Simulation summary

[r2SCAN+rVV10] MgCd2Se2S (Cmc21, orthorhombic): hole effective mass along the a axis = 1.1 mₑ, hole eff. mass (b direction) = 1.3 mₑ, c-axis hole effective mass = 1.8 mₑ
[r2SCAN+rVV10] Ag6SnTe4 (Fmm2): heat of formation = -0.05 eV/atom
[r2SCAN+rVV10 shifted to the HSE06 gap] La4AuO4I3 (Amm2, orthorhombic): direct optical absorption onset E_onset at 1 μm⁻¹ = 3.39 eV, calculated absorption onset relative to the band gap = 0.19 eV, direct optical absorption onset E_onset at 10 μm⁻¹ = 3.52 eV, absorption coefficient at 589 nm from direct transitions = 0.00 per μm, maximum theoretical PV efficiency for a 0.5-micrometer-thick absorber (direct absorption only) = 1.6 %
[r2SCAN+rVV10] Ba3CeSe7 (Imm2): calculated Eg = 1.04 eV